According to r2SCAN+rVV10, MoO2Cl2 on a clean Ge(111) slab with a (2×2) adatom–rest-atom structure (coverage 0.60 per nm², intact) (remark: partly dissociated, with a bond stretched by over 18%; a bond of the surface opens) has a q_ads (Bader, net) of -1.21 e, a vacuum energy level shift on adsorption of 0.27 eV and a modulus of the adsorbate's Hirshfeld-projected spin magnetic moment of 0.88 μB.
At the rev-vdW-DF2 level, CF3CHO adsorbed on Rh(100) (remark: this method missed its lab check on binding energies) shows a harmonic free energy of adsorption at 10 Pa and 200 °C of -0.15 eV, a harmonic free energy of adsorption at 10 Pa and 300 °C of 0.14 eV and a harmonic free energy of adsorption at 10 Pa and 400 °C of 0.42 eV.
According to r²SCAN, substitutional W on the Sc site at the Al3Sc(111)/Ru(0001) coincidence interface (one solute atom per 0.87 nm², matched at 3:13 surface cells, rotated by 16.1°, Ru strained by 2.7% and 2.7%) (remark: this method missed its lab check; an idealized interface, with no sites tried inside the Ru; the conductor would break within itself first) has a solute-induced change in the work of separation per solute atom in the Rice-Wang model, solute on the Al3Sc side after fracture (negative = embrittling) of 0.12 eV and a change in ideal work of separation per unit area on solute segregation, solute remaining on the Al3Sc surface of 0.02 J/m².
According to optB86b-vdW on r2SCAN geometries, bismuth incorporated on the silicon sublattice (Bi_Si) in TiSi2 (space group Cmcm, orthorhombic) (the lowest of the inequivalent sites) (remark: not checked against measurements) has a solution energy of Bi relative to bulk Bi and bulk Si of 2.86 eV.